* hydroxylated (101) face of α-cristobalite SiO2 with 4.9 OH nm⁻² present as single silanols, band of the antisymmetric Si-O stretch of O bonded to two Si (one mode per cell) at the reacting site after the step O-SiMe3* + SiCl4 → O-SiCl3* + SiMe3Cl (earlier: SiMe3(NMe2) binds at O-H and loses NMe2 as HNMe2), 1.6 nm² cell: rev-vdW-DF2 (remark: the product may have lower forms) bond length averaged over the stretching bonds 1.626 Å
* adsorbate-free Ru(0001), band of the symmetric Ru-Ti stretch of Ti bonded to two Cl and four Ru (mixed with the symmetric Ti-Cl stretch of Cl bonded to Ru and Ti; one mode per cell) at the reacting site before the step TiCl2* → TiCl* + Cl* (earlier: TiCl4 dissociates at its bond to Cl, then the fragment gives Cl to the face), 1.0 nm² cell: rev-vdW-DF2 bond length averaged over the stretching bonds 2.441 Å
* amorphous InGaZnO4 surface carrying 6.9 × 10¹⁴ OH/cm², band of the antisymmetric C-H stretch of CH2 bonded to C and N (2 modes per cell) at the reacting site before the step O-SiH2(NEt2)* + H2O → O-SiH2(OH)* + HNEt2 (earlier: SiH2(NEt2)2 binds at O-H and loses NEt2 as HNEt2), 1.2 nm² cell: PBEsol (remark: one small patch, and a learned potential made the glass) bond length averaged over the stretching bonds 1.107 Å
* H-passivated Si(100)-2×1 surface made up of H–Si–Si–H dimers, band of the antisymmetric C-H stretch of CH3 bonded to C (the lower in wavenumber of 2 such; 4 modes per cell) at the reacting site after the step Si-H* + Ir(acac)3 → Si-Ir(acac)2* + Hacac, 1.2 nm² cell: PBEsol (remark: the product may have lower forms) bond length averaged over the stretching bonds 1.103 Å
* β-Si3N4(0001) surface terminated with 6.0 NH2 and 6.0 NH per nm², band of the C-C stretch of CH bonded to two C and Ru (mixed with the bend of CH bonded to two C and Ru; the higher in wavenumber of 2 such; 2 modes per cell) at the reacting site after the step N-H* + RuCp2 → N-Ru(C5H5)* + CpH, 1.5 nm² cell: r2SCAN+rVV10 (remark: the product may have lower forms) bond length averaged over the stretching bonds 1.435 Å, Cartesian interatomic force constant along the bond 27.5 eV/Å², relative contribution of the named vibration to the band 75 %
* adsorbate-free Ir(111), band of the antisymmetric Mo-Cl stretch of Cl bonded to Ir and Mo (one mode per cell) at the reacting site after the step MoOCl4 → MoOCl3* + Cl*, 1.0 nm² cell: PBEsol (remark: the product may have lower forms) bond length averaged over the stretching bonds 2.370 Å
* adsorbate-free α-Al2O3(0001), band of the Al-F stretch of F bonded to Al (one mode per cell) at the reacting site after the step MoF6 → MoF5* + F*, 1.4 nm² cell: HSE06-D3(BJ) (remark: the product may have lower forms) bond length averaged over the stretching bonds 1.663 Å
* bare Al(111), band of the symmetric C-H stretch of CH3 bonded to Si (3 modes per cell) at the reacting site after the step SiMe3(NMe2) → SiMe3* + NMe2*, 1.1 nm² cell: PBEsol (remark: the product may have lower forms) bond length averaged over the stretching bonds 1.105 Å
* aminated m-HfO2(001) carrying 3.8 μ2-NH2 and 3.8 μ2-OH per nm², band of the symmetric N-H stretch of NH2 bonded to two Hf (2 modes per cell) at the reacting site before the step N-H* + MoO2Cl2 → N-MoO2Cl* + HCl, 1.1 nm² cell: PBEsol bond length averaged over the stretching bonds 1.024 Å
* adsorbate-free Rh(111), band of the symmetric C-H stretch of CH3 bonded to O (one mode per cell) at the reacting site before the step OMe* + H* → MeOH (earlier: MeOH dissociates at a bond to H), 1.0 nm² cell: r2SCAN+rVV10 bond length averaged over the stretching bonds 1.093 Å, Cartesian interatomic force constant along the bond 29.8 eV/Å²